Simulation summary

GaLa3O (space group P4/mmm)
functional: r²SCAN
Bader volume averaged over La sites: 26.5 Å^3
Bader volume averaged over Ga sites: 29.2 Å^3
Bader volume averaged over O sites: 13.2 Å^3

AgCu4Pd (space group F-43m)
functional: r²SCAN
R(450 nm): 60 %
R(550 nm): 65 %
R(633 nm): 62 %
R(650 nm): 62 %

La3BO3N2 (space group Pnma)
functional: r²SCAN
electron effective mass for density of states calculations: 0.67 m0
effective density of states at the conduction band edge at 300 K: 1.4e+19 cm^-3
energy distance from the lowest conduction band to the next: 0.51 eV
hole effective mass mp*: 1.9 m0
hole DOS mass mdh: 1.8 m0
effective valence band density of states (300 K): 5.9e+19 cm^-3

NpCs2Br8 (space group C2/m)
functional: HSE
calculated band gap: 2.71 eV